With r2SCAN, harmonic, we obtain for La₂GdO₃ in Immm a lowest optical phonon at Γ (negative if imaginary) by r2SCAN of 107 cm⁻¹, a highest phonon at Γ without the LO shift by r2SCAN of 364 cm⁻¹, a lowest phonon among the waves that double the cell (negative if imaginary) by r2SCAN of 46 cm⁻¹, a most imaginary phonon (negative, or 0 if there is none) by r2SCAN of 0 cm⁻¹, a top of the phonon spectrum by r2SCAN of 374 cm⁻¹ and a mean phonon frequency by r2SCAN of 213 cm⁻¹.

Calculations on YCoGa₃Ge in Cmcm (element: Ga) with r2SCAN, harmonic yield a lowest optical phonon at Γ (negative if imaginary) by r2SCAN of 74 cm⁻¹, a highest phonon at Γ without the LO shift by r2SCAN of 312 cm⁻¹, a lowest phonon among the waves that double the cell (negative if imaginary) by r2SCAN of 44 cm⁻¹, a most imaginary phonon (negative, or 0 if there is none) by r2SCAN of 0 cm⁻¹, a top of the phonon spectrum by r2SCAN of 312 cm⁻¹ and a mean phonon frequency by r2SCAN of 155 cm⁻¹.